At the PBEsol level, the band of the scissor of SiH2 bonded to two Si (one mode per cell) at the reacting site after the step Si2H6(g) → Si2H5* + H* (at the two atoms of one dimer (bare Si and bare Si)) on Si(001)-2×1 with adsorbed H on all spectator sites (A_cell = 2.4 nm²) (remark: not checked against measurements; the product may have lower forms) shows an infrared intensity (per cell, field normal to the surface) of 8.0 km/mol. At the rev-vdW-DF2 level, the band of the Si-N stretch of NH2 bonded to Si (mixed with the motion of the slab's own bonds; one mode per cell) at the reacting site before the step N-H* + SiMe3(NMe2) → N-SiMe3* + HNMe2 on α-cristobalite SiO2(101) with 4.9 NH2 per nm² (1.6 nm² cell) (remark: not checked against measurements; one of several forms of this termination) shows an infrared intensity (per cell, field normal to the surface) of 48 km/mol.